r2SCAN+rVV10 predicts that C19H16O3 (P-1) has a CBM effective mass of 7.60 m₀.
r2SCAN+rVV10 predicts that Na3Nd2AcTe6 (C2/m) has a volume of 34.0 Å^3/atom.